We ran r2SCAN+rVV10 on RhVS$_{3}$ (R$\bar{3}$) and found that its largest atom-resolved magnetic moment is 1.49 μ_B, its saturation magnetization is 0.00 T and its magnetic energy difference ΔE = E$_{other}$ − E$_{FM}$ (lowest-energy other order) is -82 meV per magnetic atom. We ran AFQMC on the volume (against r2SCAN) on Mg$_{2}$Ge$_{3}$O$_{8}$ (C2/m) and found that its relative change in cell volume on going from DFT to auxiliary-field QMC is 0.1 %. We ran r2SCAN+rVV10 on GaSnTaO$_{6}$ (P$\bar{1}$) and found that its volume is 10.9 A^3/atom. We ran r²SCAN on Pt$_{2}$WO$_{5}$ (Pm) and found that its formation energy from the elements is -1.31 eV per atom. We ran r2SCAN+rVV10 on the (201) surface plane of PdTe$_{15}$O$_{31}$ (P1) and found that its surface energy γ is 0.54 J m⁻². When Ba2HfReN5 (Cmcm) is calculated with r²SCAN, the mass density is 7.85 g/cm^3, the decomposition energy (negative if stable) is -90 meV per atom and the crystal binding energy relative to isolated atoms is 5.86 eV per atom. When MgZr$_{2}$SnO$_{6}$ (Pmc2$_{1}$) is calculated with r2SCAN+rVV10, the volume is 12.7 A^3/atom. We ran r2SCAN+U on Ge$_{2}$O (Immm) and found that its volume is 20.7 A^3/atom.